First-principles data

- Sr₃SnGe₅P₆ (Cm): PBEsol (remark: doubtful: the gap is so narrow that the bands may be crossed or inverted) calculated minimum direct energy gap 0.395 eV
- Nb₃TiSi₂Sn₂ (P6̄m2): SCAN (remark: doubtful: it includes the strain energy of another functional's geometry) formation energy from the elements -0.29 eV/atom